NaCl-type TlI by r2SCAN+rVV10 => formation energy -0.70 eV per atom [expt.: TlI (Cmcm): formation enthalpy -123.8 kJ/mol, or -0.6416 eV/atom (298 K)]
orthorhombic Hg3In4S in Cmmm by r2SCAN+rVV10 => density ρ 9.05 g cm⁻³, formation energy ΔEcp relative to the most competing phases 28 meV/atom, atomization energy per atom 2.15 eV per atom, DOS at EF 0.29 per eV per atom
cubic BaSrZrSnO6 in F-43m by G0W0@r2SCAN, with spin-orbit coupling where it matters, averaged at 300 K, over all directions => average electron effective mass me* from G0W0 0.352 m_e
Na4SnO4 in P-1, (011) surface by r2SCAN+rVV10 => valence band maximum below the vacuum level 4.79 eV
TaMoTe4 in Pmn21 by Eliashberg theory (on r2SCAN's linear response, with PBEsol's spin-orbit correction) => r2SCAN electronic specific heat coefficient γ, including any spin-orbit correction 7.67 mJ/(mol K²), anisotropic Eliashberg Tc with the r2SCAN functional (incl. SOC correction, if any) 0.1 K, electron-phonon interaction constant λ 0.37, superconducting Tc within the isotropic approximation to Eliashberg theory 0.0 K, λ⟨ω²⟩ (r2SCAN, with any SOC correction) 78 meV², logarithmic average phonon frequency ω_log in r2SCAN, including any spin-orbit correction 10.5 meV
SnSbTe3 in P21/m by vdW-DF-cx => volume per atom 31.6 Å³ per atom
tetragonal PrGeSi in I41md by r2SCAN, for the best-conducting or the mean polarisation => lowest plasmon energy ħω_p (highest-conductivity or averaged polarization) 14.45 eV
monoclinic Au2Ta4O11 in Cc by DFT (r2SCAN) => net magnetic moment μ 0.00 μB/atom
Mn2SiO4 olivine by r2SCAN+U => B0 129 GPa [expt.: bulk modulus 128 GPa (olivine, single crystal, 298 K, adiabatic)]
hexagonal BaInSn in P-6m2 by DFT (r2SCAN) => density ρ 5.79 g cm⁻³, formation energy ΔEcp relative to the most competing phases 57 meV/atom, atomization energy per atom 3.21 eV per atom, DOS at EF 0.49 per eV per atom
monoclinic Sc6Sb5Te in C2/m, (10-1) face by r2SCAN+rVV10 => WF 4.00 eV
orthorhombic LiGaGeO4 in Imma by hybrid DFT (HSE06) => formation energy -1.95 eV per atom
cubic Mg6SiO8 in Fm-3m by r2SCAN, of the electrons alone, at long wavelengths => double refraction 0.000, refractive index n 1.695
monoclinic AgAuS2 in C2/m by DFT (r2SCAN) => volume per atom 21.1 Å³ per atom
pyrite-type ZnSe2 in Pa-3 by G0W0@r2SCAN (with r2SCAN's spin-orbit coupling added) => calculated minimum direct band gap (G0W0+SOC) 2.03 eV, calculated offset of the smallest direct gap above the band gap in G0W0 with SOC 0.31 eV
MnFe3O5 in Cmcm by r2SCAN+U with the gap of HSE06, with independent particles => film extinction coefficient at 365 nm 0.58, real part of the film's complex refractive index at 365 nm 2.79
monoclinic TiO by r2SCAN+DMFT at 600 K with no U on the anions, paramagnetic, from the conductivity under 0.5 eV => DMFT plasma frequency from the optical conductivity below 0.5 eV 2.55 eV
triclinic MnVS3 in P-1 by DFT (r2SCAN) => G 36 GPa, Young's modulus E 90 GPa
monoclinic In4(P2S6)3 in P21/c, temperature: 900, bands: hse06, doping: 19 by r2SCAN's bands fitted to HSE06's (with spin-orbit coupling) => Eg used (HSE06+SOC, < 0 for band overlap) 2.54 eV
tetragonal HfZrC2 in P4/mmm by derived from Eliashberg theory (on r2SCAN's linear response, with PBEsol's spin-orbit correction) => depairing critical current density in the clean limit 0.00 MA/cm²
HfPdCu in I4mm by G0W0@r2SCAN => G0W0 quasiparticle lifetime of electrons 2 eV above the Fermi level 8.0 fs, G0W0 electron inelastic scattering length at 2 eV 2.6 nm, G0W0 electron inelastic scattering length at 5 eV 0.6 nm, G0W0 quasiparticle lifetime of holes 2 eV below the Fermi level 10.8 fs, hot-hole inelastic mean free path λh at 2 eV from one-shot GW 2.5 nm
orthorhombic ZnBeO2 in Pna21, carriers: electrons by a model fitted to full electron-phonon transport (PBEsol, on bands fitted to HSE06's) => peak thermoelectric power factor for electron doping 5 μW/(cm K²)
orthorhombic Cs2Te3 in Cmc21 by r2SCAN+rVV10 => B0 14 GPa
rhombohedral NaInSe2 in R-3m by r2SCAN's bands fitted to HSE06's (with spin-orbit coupling) => band gap used in the calculation (HSE06 with spin-orbit coupling) 1.77 eV
cubic Na2MgTl in F-43m by DFT (r2SCAN) => G 13 GPa, Young's modulus E 33 GPa
CuGe12Si16P3 in P1, (001) surface by DFT (r2SCAN) => E_surf 1.06 J m⁻²
La8Nb7VO32 in P2 by DD-RSH-CAM with spin-orbit coupling => calculated energy gap 6.18 eV
orthorhombic SbAsSe3 in Pnma by hybrid DFT (HSE06) => calculated lowest direct bandgap 0.98 eV
rhombohedral La4Ir2Se in R-3m by DFT (r2SCAN) (remark: only rough, in a semimetal) => intermediate-to-maximum principal plasma frequency ratio 1
MgZr5Ru6 in P-3m1 by DFT (r2SCAN) => B0 185 GPa
monoclinic Cs2HgBr4 in P21/c by hybrid DFT (HSE06) => calculated energy gap 3.74 eV
monoclinic SrCa(O2)2 in C2 by Boltzmann equation in r2SCAN+rVV10 => r2SCAN BTE coherent share of κ_lat at 300 K 4.00 %, r2SCAN Boltzmann-transport lattice thermal conductivity anisotropy (highest/lowest direction) at 300 K 1.20, lowest directional κL at 300 K (r2SCAN, phonon BTE) 5.06 W/m·K, mean fractional phonon linewidth at T = 300 K from r²SCAN Boltzmann transport calculations 2.00 %, directionally averaged lattice thermal conductivity κL at 300 K from the r2SCAN phonon BTE 5.50 W/m·K